Computed values

crystal & space group & theory & Ga–P interatomic distance (4 closest P neighbours) [Å] & radial force constant k$_{r}$ between Ga and each of its 4 nearest P neighbours [eV/Å²] \\
\hline
zinc-blende GaP & F-43m & r²SCAN & 2.37 & 6.4 \\